Calculated properties

At the r²SCAN+U level, the (011) surface of Ag2VO(P2O7) (P21/c) (ending in half a plane of O over half a plane of O and Ag2O) shows a displacement of surface oxygen atoms away from the middle of the slab of -0.16 Å.

According to r²SCAN, a (100) slab of inverse spinel magnesium gallate (P4₁22) (terminated by half a plane of Ga₂O₄ over MgGa₃O₄) has an energy of occupied surface states above the valence band maximum of 0.76 eV and an average surface stress (fxx + fyy)/2 (positive in tension) of -0.8 N/m.

At the HSE06 level, the (101) surface of TaVO5 (Pnma) (ending in half a plane of O over Ta, from the bulk band edges) shows an ionization potential of 9.98 eV.

According to HSE06, the Te vacancy in AgZn₂InTe₄ (I4̄2m) has a (+2/0) thermodynamic transition level above the valence band edge of 0.40 eV, a (+2/0) thermodynamic transition level below the conduction band edge of 1.13 eV, a (0/−2) thermodynamic transition level above the valence band edge of 1.52 eV and a (0/−2) thermodynamic transition level below the conduction band edge of 0.01 eV.

According to r²SCAN with HSE06 band edges, F on O's site in BaIn2O4 (P21/m) (site 2e at 0.04 0.25 0.69, in the growth that favours it most) has a midgap formation energy of -0.16 eV.

According to r²SCAN+rVV10 with HSE06 band edges, a native Au interstitial in Au₃NbTe₄ (P4̄3m) (remark: further charges may be stable) has a 0–0 transition energy for hole capture starting from charge state 0 of 0.89 eV, a Franck–Condon shift for hole capture at charge 0 of 0.04 eV, a free-to-bound emission peak (radiative hole capture, initial q = 0) of 0.85 eV and an emission linewidth at 300 K for hole capture by the 0 charge state of 0.11 eV.

At the r²SCAN+rVV10 with HSE06 band edges level, interstitial Ba in BaThBr6 (Pmma) (in the growth that favours it most) (remark: further charges may be stable) shows a formation energy at the VBM for charge state +2 of -3.72 eV and a formation energy at the VBM for charge state +1 of -0.69 eV.

According to r²SCAN with HSE06 band edges, Cl on O's site in Ca2PdO4 (Pbam) (site 4g at 0.21 0.05 0) has an emission linewidth at 300 K for hole capture by the 0 charge state of 0.49 eV.

According to r²SCAN with HSE06 band edges, Cl substituting for O in FrSc(SeO₄)₂ (P3̄) (Wyckoff position 2d (1/3, 2/3, 0.13), in equilibrium with the host's decomposition products) has a midgap formation energy of 1.74 eV.

At the r²SCAN level, the (100) surface of RuIrPdPt (P4mm) (ending in half a plane of RuPd over IrPt) shows a displacement of surface ruthenium atoms away from the middle of the slab of -0.19 Å and a displacement of surface palladium atoms away from the middle of the slab of -0.10 Å.

According to HSE06, Mo substituting for vanadium in strontium fluorovanadate (P6₃/m) has a (+1/0) thermodynamic transition level above the valence band edge of 4.29 eV, a (+1/0) thermodynamic transition level below the conduction band edge of 1.37 eV, a (0/−1) thermodynamic transition level above the valence band edge of 5.39 eV and a (0/−1) thermodynamic transition level below the conduction band edge of 0.27 eV.

According to r²SCAN with HSE06 band edges, interstitial H in Sr2GaSbO6 (I4/m) (in the growth that favours it most) has a midgap formation energy of 0.32 eV.

According to HSE06, the (110) surface of Mg2Ni3O8 (C2/m) (ending in O over O and Mg, from the bulk band edges) has an ionization potential of 8.08 eV.

At the r²SCAN with HSE06 band edges level, F substituting for S in AgZn₂InS₄ (I4̄2m) (growth conditions most conducive to defect formation) shows a midgap formation energy of 1.16 eV.

At the HSE06 level, the (001) surface of HgAl2Te4 (I-4) (ending in half a plane of Al over 2 Te, from the bulk band edges) shows a conduction band minimum below the vacuum level of 4.44 eV.

At the r²SCAN+rVV10 with HSE06 band edges level, Ca on the Ba site in Ba₂CaAl₂P₄ (C2/m) (growth conditions most conducive to defect formation) shows a midgap formation energy of 0.43 eV.

According to r²SCAN+U+rVV10, the (01-1) surface of CoSeO4·5H2O (P-1) (ending in H (out of OH3) over H (out of OH), O, half a plane of O, H, H, half a plane of O, O (out of OH), SeH, OH2 (out of OH3) and H, from the bulk band edges) has an ionization potential of 6.35 eV.

At the r²SCAN level, a (001) slab of α-dicalcium silicate hydrate (Ca₂SiO₃(OH)₂) (terminated by half a plane of O over H, O, Si, Ca, 2 O and H) shows a calculated band gap at the surface of 4.31 eV.

According to r²SCAN, a single nickel impurity atom in Nb₃VS₆ (P6₃22) (remark: it replaces V; with a chemical potential of -2.85 eV for the replaced atom) has a solution energy relative to the elemental solute of -0.77 eV.

According to HSE06, a (110) slab of stannite-type Cu₂HgSiTe₄ (terminated by half a plane of Cu over Te, from the bulk band edges) has a conduction band minimum below the vacuum level of 4.52 eV.

According to r²SCAN, the (001) surface of Zr7P4 (C2/m) (ending in Zr over Zr and P) has a vacuum work function of 3.57 eV.

According to r²SCAN+rVV10 with HSE06 band edges, N substituting for Te in CuMgInTe₃ (Cm) (2a site, fractional coordinates 0.84, 0, 0.6, growth limit where the defect forms most readily) has a midgap formation energy of 2.01 eV.

According to r²SCAN+rVV10 with HSE06 band edges, S on In's site in In2Se2S (C2/m) (site 4i at 0.12 0 0.44, in the growth that favours it most) (remark: The perfect crystal gains by a distortion that a defect or a carrier set off in another calculation, so it is probably unstable at 0 K, and these numbers are for the undistorted form) has a formation energy at the VBM for charge state +3 of 1.48 eV, a formation energy at the VBM for charge state +2 of 0.92 eV, a formation energy at the VBM for charge state +1 of 0.52 eV, a formation energy at the VBM for charge state 0 of 1.39 eV and a formation energy at the VBM for charge state -1 of 2.41 eV.

According to r²SCAN with HSE06 band edges, Al substituting for Si in Ba₂AgSi₃ (Fddd) (32h site at (0.11, 0.3, 0.88)) has a (0/−1) thermodynamic transition level above the valence band edge of 0.01 eV and a (0/−1) thermodynamic transition level below the conduction band edge of 0.16 eV.

At the HSE06 level, Be substituting for B in cristobalite-type boron arsenate (I4̄) shows a (0/−1) thermodynamic transition level above the valence band edge of 1.45 eV and a (0/−1) thermodynamic transition level below the conduction band edge of 5.41 eV.

According to r²SCAN+rVV10, a (101̄0) slab of K₆MnS₄ (P6₃mc) (terminated by K over 2 K) has an unoccupied surface-state position below the conduction band edge of 0.23 eV and an average surface stress (fxx + fyy)/2 (positive in tension) of 0.0 N/m.

According to r²SCAN, a (110) slab of B2 YIn (terminated by YIn over YIn) has a vacuum work function of 3.67 eV.

According to r²SCAN, Ca₃YTi₄O₁₂ (Pm) has a net magnetization of 0.05 Bohr magnetons per atom.

According to r²SCAN, a (011) slab of green phase Y211 (terminated by Cu over 2 O) has an energy of occupied surface states above the valence band maximum of 0.18 eV, an unoccupied surface-state position below the conduction band edge of 0.90 eV and an average surface stress (fxx + fyy)/2 (positive in tension) of 0.9 N/m.

According to r²SCAN with HSE06 band edges, Y₅ScN₆ (C2/m) has a Fermi-level limit for hole doping measured upward from the top of the valence band of 0.21 eV and an EC − EF at the n-type dopability limit of -2.24 eV.

At the r²SCAN+rVV10 level, a chemically disordered alloy of W(S₀.₈₇₂O₀.₁₂₈)₂ (R3m) shows a ΔH_mix of 27.0 meV/atom, a ΔH_mix/[x(1 − x)] of 0.362 eV per shared site, a density of 7.67 g/cc and a volume in excess of the Vegard's law prediction of 2.7 %.

According to r²SCAN with HSE06 band edges, N on Sb's site in wurtzite-derived Mg2SbN3 (Cmc21) (in equilibrium with the phases into which the crystal would decompose) has a formation energy at the VBM for charge state +1 of 3.52 eV, a formation energy at the VBM for charge state 0 of 4.58 eV, a formation energy at the VBM for charge state -1 of 7.54 eV and a formation energy at the VBM for charge state -2 of 9.94 eV.